Computed values

When tetragonal dihafnium silicide in #140 is calculated with BLYP, the DOS near EF (about ±0.4 eV) is 0.475 states/eV per atom.

We ran r²SCAN on mercury substituting for gallium (Hg_{Ga}) (6-fold site) in alpha-Ga4GeO8 (1/8 substitution) and found that its lattice parameter along the a axis is 12.71 angstrom, its lattice parameter b is 3.032 angstrom, its c-axis lattice parameter is 9.600 angstrom, its mean distance between the dopant and its 6 nearest neighbours is 2.218 angstrom and its ΔV_atom/V_atom is 5.634 %.

We ran vdW-DF3-opt1 on the hexagonal Ti4GaGeN2 (11-20) surface in #187 (t_film = 6.0 Å) and found that its DOS near EF (about ±0.2 eV) is 0.638 states/eV per atom.

When the (10-10) surface of La6AlSb2 in P-62m (22.0 Å film) is calculated with HSE12, the DOS near EF (about ±0.2 eV) is 0.940 states/eV per atom.